When Pt3SnSb2 (space group Cmcm) is calculated with SOGGA11, the ΔEf is -0.56 eV/atom.
We ran optB86b-vdW on Nb3Co4Ge4 (space group Immm) (remark: doubtful: it includes the strain energy of another functional's geometry) and found that its ΔEf is -0.36 eV/atom.
We ran DFT-LDA on Rh7Ni2 (space group P-31m) (remark: doubtful: it includes the strain energy of another functional's geometry) and found that its ΔEf is 0.07 eV/atom.
We ran CHGNet 0.3.0 (machine-learned potential) on La2Ni4InSi3 (space group P-4m2) ([100] axis strained uniaxially by -4.5%) and found that its mean atomic volume is 17.1 Å^3/atom.